Computed values

When Mo<sub>3</sub>Zn (Pm-3n, No. 223) is calculated with DFT-HSE06, the atomic volume is 14.8 A^3/atom.
We ran HSE06+BSE on CaY<sub>2</sub>O<sub>4</sub> (Cmcm, No. 63) and found that its index of refraction at 589 nm (excitons included) is 2.052.
When SbCoF<sub>6</sub> (R-3, No. 148) is calculated with DFT-PBEsol (remark: without LO-TO splitting), the maximum zone-center phonon frequency (no LO-TO splitting) is 459 cm⁻¹.
We ran DFT-PBEsol on Cd<sub>2</sub>BeSeTe<sub>2</sub> (P3m1, No. 156) and found that its harmonic average of the effective mass of holes over crystal directions is 0.213 m₀, its VRH shear modulus G is 18.07 GPa, its Hill-averaged Young's modulus is 48.25 GPa, its elastic stiffness c11 is 72.42 GPa and its elastic stiffness c12 is 32.89 GPa.
When lithium azide (R-3m, No. 166) is calculated with MS1, the atomic volume is 11.1 A^3/atom.
We ran DFT-PBEsol on SrGaH5 (P21) and found that its average nearest-neighbor distance at the 11-coordinate Sr site is 2.571 Å.
When MAX-phase Mn<sub>2</sub>GaC is calculated with DFT-PBEsol, the formation energy per atom is -0.22 eV/atom.
In experiments on unstrained SrHfO3 (Pnma), the static permittivity is 28 (single crystal). We ran DFT-r2SCAN on strontium hafnium oxide (R-3, No. 148) (biaxially strained by +2% in the (0001) plane, cell otherwise fixed) and found that its low-frequency dielectric constant is 14.0.
When TaPt<sub>2</sub>Se<sub>4</sub>STe (Cm, No. 8) is calculated with DFT (LDA), the density of states N(E) averaged over approximately E<sub>F</sub> ± 0.4 eV is 0.360 states/eV per atom.
We ran DFT-r2SCAN on Sc<sub>3</sub>HfN<sub>4</sub> (Cmmm, No. 65) and found that its atomic volume is 11.4 A^3/atom.
We ran PET-OMAD-S (machine-learned potential) on ZnIn<sub>3</sub>AsS<sub>4</sub> (P1, No. 1) and found that its formation energy per atom is -0.52 eV/atom.
When IrAgCuGa (F-43m, No. 216) is calculated with optB88-vdW, the density of states N(E) averaged over approximately E<sub>F</sub> ± 0.2 eV is 0.374 states/eV per atom and the mean carrier speed at the Fermi energy is 7.383 10⁵ m/s.
We ran rVV10 on PtN<sub>2</sub>O<sub>2</sub> (R-3m, No. 166) (at 3 gigapascals) and found that its lowest optical phonon frequency at Γ (imaginary shown as negative) is 89.03 cm⁻¹.
When CsLiTeBr<sub>6</sub> (P312, No. 149) is calculated with DFT-r2SCAN, the formation energy per atom is -1.20 eV/atom.
When Ti3Te2Se (R32) is calculated with DFT-PBEsol, the elastic stiffness c44 is 109.5 GPa, the ν<sub>VRH</sub> is 0.225, the polycrystalline P-wave velocity is 5.433 km/s, the polycrystalline transverse sound velocity is 3.236 km/s and the Debye temperature from elastic constants is 398.7 K.
When LiC<sub>2</sub>S<sub>2</sub> (C2/m, No. 12) is calculated with vdW-DF3-opt1, the lowest optical phonon frequency at Γ (imaginary shown as negative) is 52.73 cm⁻¹.